DFT results

- TbCrO4 (space group I41/a): r2SCAN+U shear modulus 63 GPa, Young's modulus 167 GPa
- anti-K2NiF4-type Ca₄As₂O, nonmagnetic calculation: r2SCAN shear modulus 45.9 GPa, Young's modulus 111 GPa
- Y₈C₃N (space group R-3m, no. 166): r2SCAN+rVV10 shear modulus 33 GPa, Young's modulus 85 GPa
- MgIn₅S₈ (space group R-3m, no. 166): r2SCAN shear modulus 19 GPa, Young's modulus 53 GPa
- FeAl₂Se₄ (space group P-3m1, no. 164): r2SCAN+rVV10 shear modulus 20 GPa, Young's modulus 50 GPa
- Au₄GeO₄ (space group P4₂/n, no. 86): r2SCAN shear modulus 11 GPa, Young's modulus 32 GPa
- TlIn5S6 (space group P21/m): r2SCAN+rVV10 shear modulus 20 GPa, Young's modulus 52 GPa
- TcCo₂Ga₄ (space group P4/mmm, no. 123): r2SCAN shear modulus 73 GPa, Young's modulus 190 GPa
- CeIr₂Ge₂ (space group P4/nmm, no. 129): r2SCAN shear modulus 61 GPa, Young's modulus 163 GPa
- Ba4SrO5 (space group R-3m): r2SCAN+rVV10 shear modulus 41 GPa, Young's modulus 106 GPa
- Nb₃Mo₅ (space group Im-3m, no. 229): r2SCAN shear modulus 97 GPa, Young's modulus 256 GPa
- In₃AsSe₆ (space group P-1, no. 2): r2SCAN+rVV10 shear modulus 11 GPa, Young's modulus 28 GPa
- CaZnOS (space group P63mc): r2SCAN shear modulus 38 GPa, Young's modulus 98 GPa
- Ti₆ON₅ (space group C2/m, no. 12): r2SCAN shear modulus 176 GPa, Young's modulus 435 GPa
- Li₂Ba₂In (space group C2/c, no. 15): r2SCAN shear modulus 7 GPa, Young's modulus 18 GPa
- Ca3Si2P4 (space group P21/c): r2SCAN+rVV10 shear modulus 46 GPa, Young's modulus 112 GPa
- Ge₂SiSb₃ (space group C2/m, no. 12): r2SCAN+D4 shear modulus 20 GPa, Young's modulus 48 GPa
- Sr₄MgIn₃ (space group R-3m, no. 166): r2SCAN shear modulus 18 GPa, Young's modulus 45 GPa
- Ti₂MnFe₃ (space group P6₃/mmc, no. 194): r2SCAN shear modulus 84 GPa, Young's modulus 205 GPa
- Y₄CBi₂ (space group I4/mmm, no. 139): r2SCAN+rVV10 shear modulus 30 GPa, Young's modulus 77 GPa
- barium tetragermanate-type BaSi₄O₉ (space group P321, no. 150): r2SCAN shear modulus 74 GPa, Young's modulus 186 GPa
- Li₂PbSiS₄ (space group I-42m, no. 121): r2SCAN shear modulus 22 GPa, Young's modulus 56 GPa
- CdIn₄P₄S (space group R3m, no. 160): r2SCAN+rVV10 shear modulus 30 GPa, Young's modulus 78 GPa
- SrMg2Au4 (space group I4/mmm): r2SCAN shear modulus 29 GPa, Young's modulus 77 GPa